We ran harmonic transition-state theory on RPBE//rev-vdW-DF2 on the reaction MoH2Cp2* → MoHCp2* + H* on Mo(110) precovered with 11.4 NH per nm² (1.75 nm² cell) (remark: may be too fast, as any rise to the separated fragments isn't counted) and found that its log10 of the reactive sticking coefficient at 300 °C, neglecting site blocking by the layer is -31.7.